First-principles data

M06-SX run on C32H16O6 (#14), 3 GPa finished: calculated smallest direct gap = 1.658 eV
HSEsol run on NaLuSe2 (R-3m) finished: calculated smallest direct gap = 3.845 eV
vdW-DF run on Al2CuAgS4 (#121), (001) plane strained biaxially by +1.5% finished: calculated smallest direct gap = 1.635 eV
M06-SX run on Sr2CaPBi (P4/mmm) finished: calculated smallest direct gap = 0.230 eV
HSEsol run on Bi2CdSrRb2 (#115) finished: calculated smallest direct gap = 0.537 eV
GGA-PBEsol run on chalcopyrite GaCuTe2 finished: calculated smallest direct gap = 0.350 eV; vs expt.: band gap 1.2 eV (chalcopyrite, 300 K)
HSE06 run on Ti2YLiO6 (#146), under uniaxial strain of +1% in the [11-20] direction finished: calculated smallest direct gap = 4.836 eV, energy relative to the unstrained cell = 0.359 meV/atom, uniaxial stress, positive in tension = 1.225 GPa
r²SCAN run on Cd3STe2 (#44), in the Hg3STe2 lattice finished: calculated smallest direct gap = 0.946 eV
HSEsol run on TiZr2S2Se4 (#156), (0001) plane strained biaxially by -1% finished: calculated smallest direct gap = 0.724 eV
HLE16 run on BaNiF6 (R-3m) finished: calculated smallest direct gap = 1.371 eV
HSE06 run on scheelite ZrGeO4, (001)-plane biaxial strain: -1.5%, cell clamped out of plane finished: calculated smallest direct gap = 6.263 eV, energy relative to the unstrained cell = 9.704 meV/atom, mean in-plane stress, positive in tension = -9.822 GPa
rSCAN run on SnS (P21/m), +2% biaxial strain in the (001) plane, other dimensions held finished: calculated smallest direct gap = 1.090 eV; vs expt.: unstrained SnS (orthorhombic, Pnma): smallest direct gap 1.3 eV (bulk)